Computed values

[TASK] Sr2Cu2MgO2Se2 in I4/mmm, at 8 GPa: theoretical band gap = 2.9 eV
[r2SCAN+rVV10] WCoCu in I4mm: theoretical band gap = 0.0 eV
[HSE06] Pb3Sn2HgS6 in C2/m, on the lattice of Pb3Sn2HgSe6: theoretical band gap = 1.1 eV
[HSE06] ordered Cs₀.₅K₀.₅AlPb in P4mm, lattice parameters set to CsKIn₂Pb₂ values: theoretical band gap = 0.0 eV
[PBEsol] TiFe2Ga in Fm-3m, +1.5% biaxial strain in the (001) plane: theoretical band gap = 0.0 eV
[HSE06] ordered BaLaCuSe₁.₅S₁.₅ in Pm, (001)-plane biaxial strain: +3%: theoretical band gap = 1.9 eV
[HSE06] Pb₂IrO₄ in I4/mmm: theoretical band gap = 0.0 eV
[GW (G₀W₀@PBE)] fluorite-type PtSn₂ in Fm3̄m, (111)-plane biaxial strain: +1.5%: theoretical band gap = 0.0 eV